First-principles data

PBE+D3(BJ) predicts that an indium atom occupying a germanium lattice site in alpha-quartz GeO2 (16.7% In) has a cell spin magnetic moment of 1 Bohr magnetons and a maximum site-projected spin moment of 0.192 Bohr magnetons.

r²SCAN predicts that a phosphorus atom occupying an oxygen lattice site in magnesium oxide MgO (1 in 16) has a cell spin magnetic moment of 1 Bohr magnetons and a maximum site-projected spin moment of 0.315 Bohr magnetons.

GGA-PBEsol gives N substituting for O in Li3OCl (Pm-3m) (1 in 8) a cell spin magnetic moment of 1 Bohr magnetons and a maximum site-projected spin moment of 0.587 Bohr magnetons.

GGA-PBE predicts that a calcium atom occupying a scandium lattice site in trigonal scandium aluminum nitride ScAlN2 (P3m1) (1 in 9) (remark: doubtful) has a cell spin magnetic moment of 0.998 Bohr magnetons.

GGA-PBE predicts that a neutral Ge interstitial in HfGeTe4 (Cmc21) (36-atom cell) (remark: doubtful) has a cell spin magnetic moment of 0.000 Bohr magnetons.

WC gives the neutral gallium vacancy in rhombohedral indium gallium zinc oxide InGaZnO4 (R3m) (28-atom cell) a cell spin magnetic moment of 3 Bohr magnetons and a maximum site-projected spin moment of 0.514 Bohr magnetons.

LDA predicts that a germanium atom occupying a phosphorus lattice site in 2H-AlP (1 in 18) (remark: doubtful) has a cell spin magnetic moment of 0.487 Bohr magnetons and a maximum site-projected spin moment of 0.096 Bohr magnetons.

rev-vdW-DF2 gives the neutral molybdenum vacancy (next to 3 Se and 3 Te) in trigonal Mo2SeTe3 (P3m1) (24-atom cell) (remark: doubtful: the moment doesn't fit the electron count, so bands are partly filled on this k-mesh) a cell spin magnetic moment of 1.311 Bohr magnetons and a maximum site-projected spin moment of 0.193 Bohr magnetons.

GGA-PBE predicts that a neutral Te vacancy in a sheet of Sc2Se2Te (35-atom cell) (remark: doubtful: the moment doesn't fit the electron count, so bands are partly filled on this k-mesh) has a cell spin magnetic moment of 0.755 Bohr magnetons and a maximum site-projected spin moment of 0.100 Bohr magnetons.

r²SCAN predicts that a neutral Hf vacancy in HfSiC2 (R3m) (28-atom cell) has a cell spin magnetic moment of 2 Bohr magnetons and a maximum site-projected spin moment of 0.404 Bohr magnetons.

r2SCAN+D3(BJ) predicts that neutral hydrogen at an interstitial site in trigonal Hf3SSe5 (P3m1) (36-atom cell) (remark: doubtful: the moment doesn't fit the electron count, so bands are partly filled on this k-mesh) has a cell spin magnetic moment of 0.771 Bohr magnetons and a maximum site-projected spin moment of 0.070 Bohr magnetons.

GGA-PBEsol predicts that the neutral aluminum vacancy (site 4 of 4) in trigonal indium aluminum nitride InAl2N3 (P3m1) (48-atom cell) (remark: doubtful: the moment doesn't fit the electron count, so bands are partly filled on this k-mesh) has a cell spin magnetic moment of 2.004 Bohr magnetons and a maximum site-projected spin moment of 0.383 Bohr magnetons.

LDA gives a neutral Sb vacancy in Al3SbP2 (Cc) (36-atom cell) (remark: doubtful) a cell spin magnetic moment of 0.333 Bohr magnetons and a maximum site-projected spin moment of 0.163 Bohr magnetons.

GGA-PBEsol predicts that the neutral bismuth vacancy (site 2 of 2) in monoclinic bismuth zirconium tungsten oxide Bi2ZrWO8 (C2) (24-atom cell) (remark: doubtful) has a cell spin magnetic moment of 0.334 Bohr magnetons and a maximum site-projected spin moment of 0.080 Bohr magnetons.

GGA-PBE gives neutral lithium at an interstitial site in cubic titanium platinum silicide TiPtSi (F-43m) (24-atom cell) (remark: doubtful) a cell spin magnetic moment of 0.353 Bohr magnetons and a maximum site-projected spin moment of 0.044 Bohr magnetons.

r²SCAN predicts that a neutral Sn vacancy (site 1 of 3) in Sn3Ge3N8 (Pm) (28-atom cell) has a cell spin magnetic moment of 4 Bohr magnetons and a maximum site-projected spin moment of 0.636 Bohr magnetons.

r²SCAN predicts that V substituting for Ti in MnTiO3 (R3c) (1 in 8) has a cell spin magnetic moment of 1 Bohr magnetons and a maximum site-projected spin moment of 4.357 Bohr magnetons.

GGA-PBEsol gives a neutral Al vacancy in BaAlBO3F2 (P-62c) (48-atom cell) a cell spin magnetic moment of 3 Bohr magnetons and a maximum site-projected spin moment of 0.430 Bohr magnetons.

LDA predicts that a neutral magnesium antisite on the tin site in rhombohedral magnesium tin nitride MgSnN2 (R3m) (64-atom cell) has a cell spin magnetic moment of 1.974 Bohr magnetons and a maximum site-projected spin moment of 0.507 Bohr magnetons.

GGA-PBE predicts that a nickel atom occupying a lithium lattice site in tetragonal lithium indium oxide LiInO2 (I41/amd) (under +1.2% of biaxial strain in the (001) plane, 25% Ni) (remark: doubtful: the moment doesn't fit the electron count, so bands are partly filled on this k-mesh) has a cell spin magnetic moment of 1.244 Bohr magnetons and a maximum site-projected spin moment of 1.142 Bohr magnetons.

r²SCAN predicts that an aluminum atom occupying a zinc lattice site in hexagonal SZn (1 in 18) (remark: doubtful) has a cell spin magnetic moment of 0.495 Bohr magnetons and a maximum site-projected spin moment of 0.016 Bohr magnetons.

GGA-PBE predicts that a sulfur atom occupying a phosphorus lattice site (site 1 of 3) in trigonal Al2Ga4N3P3 (P3m1) (1 in 9) (remark: doubtful) has a cell spin magnetic moment of 0.003 Bohr magnetons and a maximum site-projected spin moment of 0.000 Bohr magnetons.

LDA gives the neutral zinc vacancy (site 1 of 4) in triclinic GeN8Si3Zn4 (P1) (32-atom cell) a cell spin magnetic moment of 2 Bohr magnetons and a maximum site-projected spin moment of 0.507 Bohr magnetons.

GGA-PBEsol predicts that the neutral boron vacancy in w-BN (P63mc) (under +1.5% of biaxial strain in the (0001) plane, 36-atom cell) (remark: doubtful: the moment doesn't fit the electron count, so bands are partly filled on this k-mesh) has a cell spin magnetic moment of 1.222 Bohr magnetons and a maximum site-projected spin moment of 0.414 Bohr magnetons.